DFT-PBEsol predicts that B3P2N in P3m1 has a formation energy from the elements of -0.35 eV/atom.
RPA@r2SCAN predicts that TiVB₄ in Immm, orthorhombic has a formation energy from the elements of -0.88 eV/atom.
DFT-HSE06 gives Sc₄PN₃ in Pm-3m, cubic a formation energy from the elements of -1.61 eV/atom.
DFT-r2SCAN predicts that YLu₃S₈ in P1, triclinic has a formation energy from the elements of -1.97 eV/atom.
DFT-r2SCAN predicts that CdZr3N4 in I4/mmm has a formation energy from the elements of -1.37 eV/atom.
optB88-vdW predicts that ScBrI₂ in P2₁/m, monoclinic (remark: doubtful: it includes the strain energy of another functional's geometry) has a formation energy from the elements of -1.69 eV/atom.
DFT-PBEsol gives Ag₂CuGeS₄ in I-4, tetragonal a formation energy from the elements of -0.25 eV/atom.
DFT (LDA) gives magnesium hexafluorosilicate in Fm-3m, cubic a formation energy from the elements of -3.55 eV/atom.
vdW-DF2 gives Cd₂SeTe in P4/mmm, tetragonal a formation energy from the elements of -0.39 eV/atom.
optPBE-vdW gives lanthanum monoxide in Fddd, orthorhombic a formation energy from the elements of -3.02 eV/atom.
mBEEF predicts that P2Te3 in C2/m (remark: doubtful: it includes the strain energy of another functional's geometry) has a formation energy from the elements of 0.23 eV/atom.
TM gives HfTiCu in I4mm, tetragonal (remark: doubtful: it includes the strain energy of another functional's geometry) a formation energy from the elements of -0.10 eV/atom.
DFT-PBEsol predicts that BaSrMg₂ in P4/mmm, tetragonal has a formation energy from the elements of -0.06 eV/atom.
r2SCAN+D3(BJ) gives VMo3S2Se6 in P3m1 a formation energy from the elements of -0.84 eV/atom.
DFT (LDA) gives Mg₆La₄CuAg in Fmm2, orthorhombic (remark: doubtful: it includes the strain energy of another functional's geometry) a formation energy from the elements of -0.06 eV/atom.
MS-PBEl gives HfTe in P-6m2, hexagonal a formation energy from the elements of -0.72 eV/atom.
MS0 predicts that RbSbO₂ in C2/c, monoclinic has a formation energy from the elements of -1.63 eV/atom.
PET-MAD-S 1.6 (machine-learned potential) predicts that NbTi₂MoB₄ in Amm2, orthorhombic has a formation energy from the elements of -0.89 eV/atom.
DFT-PBEsol gives Co₂SiGe₂ in P-3m1, trigonal a formation energy from the elements of -0.30 eV/atom.
BEEF-vdW gives Fe₃PbGe₂ in P-6m2, hexagonal a formation energy from the elements of 0.17 eV/atom.
N12 predicts that Sn₃Ge₃Si₄ in R3m, rhombohedral has a formation energy from the elements of 0.13 eV/atom.
RPA@r2SCAN predicts that Cu₃Zn₂Al in Cmmm, orthorhombic has a formation energy from the elements of -0.16 eV/atom.
PBEsol+D3(BJ) predicts that Ca2MgSbBi in Cmc21 (remark: doubtful: it includes the strain energy of another functional's geometry) has a formation energy from the elements of -0.84 eV/atom.
DFT-r2SCAN gives PbMg₂ZnSeTe₃ in Amm2, orthorhombic a formation energy from the elements of -0.72 eV/atom.
DFT-r2SCAN gives Mg₃CdZn₄Se₈ in P3m1, trigonal a formation energy from the elements of -1.05 eV/atom.
PET-OMat-S (machine-learned potential) predicts that Hf₂ZrS₄Te₂ in P3m1, trigonal (remark: doubtful: it includes the strain energy of another functional's geometry) has a formation energy from the elements of -1.32 eV/atom.
DFT (LDA) predicts that Ba₃GeSe₅ in I4/mcm, tetragonal (remark: doubtful: it includes the strain energy of another functional's geometry) has a formation energy from the elements of -1.47 eV/atom.
MS-PBEl predicts that Cs₂BiOF₅ in I4mm, tetragonal has a formation energy from the elements of -2.09 eV/atom.
DFT-r2SCAN predicts that Cd₅STe₄ in R3m, rhombohedral has a formation energy from the elements of -0.59 eV/atom.
rVV10 gives HfZrTiTe₅S in P1, triclinic a formation energy from the elements of -0.87 eV/atom.
PET-OMAD-S (machine-learned potential) predicts that Al₃Ga in Pm-3m, cubic has a formation energy from the elements of 0.01 eV/atom.
DFT-r2SCAN gives GeBiF₅ in C2/c, monoclinic a formation energy from the elements of -2.33 eV/atom.